Computed values

compound	space group	system	functional	remark	result
CH2CH2I on O-precovered Ru(0001) (9.8 O/nm²)	-	1.02 nm² cell	rev-vdW-DF2	this method missed its lab check on clean surfaces	formation energy referenced to gas-phase CH4, HI and H2 0.89 eV
W	Im-3m	randomly placed Cu atoms on W sites, 3.0 per 100 lattice sites, atoms at rest, averaged over directions	r2SCAN + Kubo-Greenwood on PBEsol geometries	spin-orbit coupling, which is left out, would probably raise it	residual electrical resistivity 23.5 micro-ohm cm; specific residual resistivity of the defects ρ0/c 7.8 μΩ cm per % of sites
a-InGaO (In:Ga = 1:5)	-	Ga atom (bonded to 5 O at 1.85 to 2.03 Å), defect-free, quenched sample 6	r2SCAN with semicore states	such values missed their lab check; a learned potential made the glass	quadrupole interaction constant C_Q of the ⁷¹Ga nucleus 12.0 MHz
amorphous Si2N2O with 1.7 NH2, 3.4 OH and 3.4 NH per nm²	-	reaction NH2* + H2O → OH* + NH3 (surface group's replacement), 1.18 nm² cell	transition-state theory on RPBE//r2SCAN+rVV10	not checked against measurements; its edge-sharing tetrahedra may be unusually reactive; one patch of a glass that a learned potential made	log10(r/s⁻¹) per free site from the gas at 1 Torr and 100 °C -11.5; log10(r/s⁻¹) per free site from the gas at 1 Torr and 200 °C -8.8; log10(r/s⁻¹) per free site from the gas at 1 Torr and 300 °C -7.0; log10(r/s⁻¹) per free site from the gas at 1 Torr and 400 °C -5.7; log10(k/s⁻¹) from the adsorbed state at 100 °C -3.0; log10(k/s⁻¹) from the adsorbed state at 200 °C 0.3
Al3Ni2	P-3m1, trigonal	Re diffusion by exchange with a vacancy, on Al's site, paired with a vacancy of Al	r2SCAN	-	Bader charge on Re at the saddle point -0.61 e; Re magnetic moment at the saddle point 0.55 μ_B; defect relaxation volume in the saddle-point configuration -4.4 Å³; nearest rhenium-nickel distance at the transition state 2.34 Å; nearest rhenium-aluminum distance at the transition state 2.59 Å
Si	Fd-3m	Zn on Si's site at the Frank partial of interstitial type, Burgers vector 1/3⟨111⟩, line along ⟨110⟩, fault plane (111), core structure: 5/7 ring, with every atom fourfold, one defect per 15.4 Å of line	r2SCAN	this method missed its lab check	defect–dislocation interaction energy at EF = Eg/2 above the VBM, attraction counted as positive, charge 0 at the core and -1 in bulk 1.87 eV; dislocation binding energy of the defect with charge 0, positive if attractive 2.09 eV
amorphous InGaZnO_x (In/Ga/Zn molar ratio 3/2/1)	-	O atom (neighbours Ga at 1.80 Å (which has 4 O), In at 2.04 Å (5 O), In at 2.13 Å (4 O); 2.54 Å from the defect) at interstitial H (charge -1; as H on metal; nearest metals Zn at 1.8 Å, In at 1.9 Å, Ga at 2.6 Å, Ga at 3.0 Å and In at 3.0 Å)	r2SCAN	such values missed their lab check; a learned potential made the glass; usually not the lowest form at this charge	electric quadrupole coupling constant C_Q of the O-17 nucleus 4.73 MHz; quadrupolar asymmetry parameter ηQ 0.39
uncovered (110) surface of SnO2 with the rutile structure	-	ordered monolayer of the phosphonic acid C6H7O3P (R-PO(OH)2 → RPO3H* + H*, R = phenyl, H* on a surface anion), 2.33 molecules per nm², 1 per cell	rev-vdW-DF2	this kind of calculation missed its lab check; sensitive to the slab's thickness; such tilts were far too large; protons moved, so the layer isn't quite the equation's product	angle between the chain axis and the surface normal 29 °
rock salt Zn0.67Mg0.33O with Zr on 4.17% of the cation sites and compensating vacancies on 4.17% of the cation sites	-	stress-free, one quasi-random Zn28Mg16Zr2O48 cell	PBEsol	not checked against measurements	lattice parameter a 4.267 Å
cubic O3Sc2	Ia-3, cubic	interstitial W (W(i)), in the growth that favours it most, with chemical potentials relative to the elements of 0 eV for W	r2SCAN with HSE06 band edges	a lower state may be missing; an unsure finite-size correction; not checked against measurements	energy of formation for net charge +6 with the electron chemical potential at the VBM -9.26 eV; energy of formation for net charge +5 with the electron chemical potential at the VBM -7.79 eV; energy of formation for net charge +4 with the electron chemical potential at the VBM -5.95 eV; energy of formation for net charge +3 with the electron chemical potential at the VBM -3.63 eV
monoclinic HfO2	P21/c, monoclinic	W–Si defect pair (W(Hf)–Si(Hf)), charge -2, spin 1, about C1 symmetry, nucleus: O with 1 Si at 1.70 Å and 2 Hf at 2.13 to 2.15 Å, 4.6 Å from the atom with the most spin	HSE06	may be spin-contaminated	¹⁷O A-tensor eigenvalue of smallest magnitude 12.2 MHz; ¹⁷O principal hyperfine coupling constant (middle by magnitude) 12.6 MHz; ¹⁷O HFC principal value Aii (greatest in magnitude) 24.7 MHz; core-polarisation term of the isotropic ¹⁷O HFCC -2.93 MHz
gaseous Mo(SiCl2I)I3	-	-	ωB97M-V//ωB97X-D3(BJ)	the singlet is spin-contaminated, so the true gap may be twice this	singlet–triplet energy difference (singlet minus triplet) 30.5 kJ mol⁻¹
a-GaZnO (Ga:Zn = 1:1)	-	Ga atom (with a share of the trapped electrons; neighbours O at 1.90, 1.91 and 1.91 Å; nearest metal Ga at 2.54 Å; 1.88 Å from the defect) at an O vacancy (charge 0; the missing O was bonded to 3 Ga; nearest metals Ga at 1.5 Å, Ga at 1.9 Å, Ga at 2.1 Å, Zn at 3.2 Å and Zn at 3.6 Å)	LAK ΔSCF on r2SCAN geometries	not checked against measurements; a learned potential made the glass; includes a lasting rearrangement of the glass	gallium 2p core-level binding energy minus its mean value in the film without defects -0.47 eV
NiSi	Pnma, orthorhombic	Bi diffusion by exchange with a vacancy, on Si's site, paired with a vacancy of Si, axes b < a < c	optB86b-vdW on r2SCAN geometries	not checked against measurements; activation energies built on it missed their lab check	migration barrier Em (∥ [010]) 1.46 eV; upper bound on the migration barrier for three-dimensional diffusion 1.89 eV; energy of the highest solute–vacancy exchange transition state above the lowest-energy solute–vacancy pair 0.53 eV
free-standing (101) slab of tetragonal (P42/nmc) HfO2 with 6 cation layers	-	indexed on a 3.6 × 3.6 × 5.2 Å cell, bare, doped with 1 Be for Hf and 1 O vacancy per 45 Å² cell, dopants in the second cation layer	r2SCAN+rVV10	not checked against measurements; the doped film is only metastable	average bond-vector change from doping in cation layer 1, counting from the doped side 0.54 Å; average bond-vector change from doping in cation layer 2, counting from the doped side 0.56 Å; average bond-vector change from doping in cation layer 3, counting from the doped side 0.25 Å; average bond-vector change from doping in cation layer 4, counting from the doped side 0.09 Å; average bond-vector change from doping in cation layer 5, counting from the doped side 0.02 Å; average bond-vector change from doping in cation layer 6, counting from the doped side 0.02 Å
isolated Al adatom at an Ti-alloyed A-type step edge on Al(111) (Ti in alternate edge sites)	-	-	transition-state theory on PBEsol	the same calculation in r2SCAN+rVV10 missed its lab check on barriers; probably depends on the cell's size; the added element's arrangement is assumed; the prefactor is assumed, and may be tenfold off	single-path rate of adatom descent at the step via atomic exchange at 25 °C 1.5e+11 s⁻¹; single-path rate of adatom descent at the step via atomic exchange at 100 °C 3.3e+11 s⁻¹